{"formula": "LiAg₃Si₂O₆", "sg": "Pc", "xc": "r2SCAN+rVV10", "atomic volume [Å3/atom]": 12.4}
{"formula": "MgZr₄N₆", "sg": "C2/m", "case": "temperature: 300", "xc": "Boltzmann equation in r2SCAN", "directionally averaged lattice thermal conductivity κ_L at 300 K from the r2SCAN phonon BTE [W/(m·K)]": 5.02, "worst-direction phonon thermal conductivity k_ph at 300 K (Boltzmann transport, r2SCAN) [W/(m·K)]": 4.08, "max-to-min anisotropy ratio of the phonon thermal conductivity at 300 K from r²SCAN BTE calculations": 1.43, "⟨Γ/ω⟩ (phonon BTE, r2SCAN, 300 K) [%]": 4.03, "coherence fraction κ_C/(κ_P + κ_C) at 300 K from r2SCAN BTE calculations [%]": 11.83}
{"formula": "NiS₂ (nickel disulfide)", "sg": "Fd-3m", "xc": "r2SCAN+rVV10", "calculated density [g/cm3]": 4.01, "decomposition energy (negative if stable) [meV/atom]": 122, "cohesive energy [eV per atom]": 4.02, "DOS at E_F [per eV per atom]": 0.18, "observed": "NiS2 (vaesite, Pa-3): density = 4.45 g/cm³ (calculated from X-ray cell)"}
{"formula": "SrFe2O4", "sg": "P21/c", "case": "(100) surface", "xc": "r2SCAN", "E_surf [J/m^2]": 0.93}